When cubic AuRb [Pm-3m, #221] is calculated with DFT-r2SCAN, the K<sub>0</sub> is 16 GPa. When Al3PAs2 [I-4m2] is calculated with r2SCAN+rVV10, the K<sub>0</sub> is 83 GPa. When tetragonal HfS<sub>2</sub> [I-42d, #122] is calculated with PBE+D3(BJ), the K<sub>0</sub> is 17 GPa. In experiments on HfS2 (P-3m1), the bulk modulus is 31.9 GPa. When Cd3SnS4 [Cmmm] is calculated with PET-OMat-S (machine-learned potential), the K<sub>0</sub> is 63 GPa. When WTiO4 [Cmmm] is calculated with MACE-MPA-0 (machine-learned potential) (remark: doubtful: it relaxed to a cell whose proportions differ from the given one's by over 8%), the K<sub>0</sub> is 190 GPa. When TiN is calculated with DFT-PBEsol, the K<sub>0</sub> is 304 GPa. Measurements on it find a bulk modulus of 318 GPa (rock-salt). We ran SevenNet-l3i5 (machine-learned potential) on TaTi2MoCN3 [P3m1] and found that its K<sub>0</sub> is 247 GPa. We ran MACE-MPA-0 (machine-learned potential) on orthorhombic TiHfN [Cmmm, #65] and found that its K<sub>0</sub> is 210 GPa. We ran DFT (LDA) on tetragonal AlAsO<sub>4</sub> [I-4, #82] and found that its K<sub>0</sub> is 24 GPa. In the lab, AlAsO4 (trigonal, P3121) shows a bulk modulus of 36 GPa. We ran SevenNet-0+D3(BJ) (machine-learned potential) on trigonal Bi<sub>5</sub>SbSe<sub>6</sub> [P3m1, #156] and found that its K<sub>0</sub> is 42 GPa. When Cs4PCl [P-6m2] is calculated with PET-MAD-S 1.6 (machine-learned potential), the K<sub>0</sub> is 13 GPa. When rhombohedral MgSrO<sub>2</sub> [R-3m, #166] (at 4 GPa) is calculated with PET-MAD-S 1.6 (machine-learned potential), the K<sub>0</sub> is 126 GPa. We ran SevenNet-l3i5 (machine-learned potential) on cubic MoTeBr [F-43m, #216] and found that its K<sub>0</sub> is 44 GPa. When trigonal AlY<sub>2</sub>N<sub>3</sub> [P-3m1, #164] (at 10 GPa) is calculated with DFT-PBEsol, the K<sub>0</sub> is 227 GPa. We ran DFT-PBEsol on trigonal InAuBaAs<sub>2</sub> [P3m1, #156] and found that its K<sub>0</sub> is 53 GPa. When 4H-SnSe<sub>2</sub> is calculated with PBE+D3(BJ), the K<sub>0</sub> is 34 GPa.